Compound & Symmetry & Theory & Result \\
\hline
Cu$_5$Sn & R32 & PBEsol & D(E) averaged from about 0.2 eV below to about 0.2 eV above E$_F$ 0.279 states/eV per atom \\
KBaBO$_3$ & C2/m & OFR2 & m$_e$* 0.60 m₀ \\